DFT results

Mg2PCl (R3m, No. 160), ε_biax = +1.2% in the (0001) plane
functional: MACE-MPA-0 (machine-learned potential)
atomic volume: 25.8 Å³/atom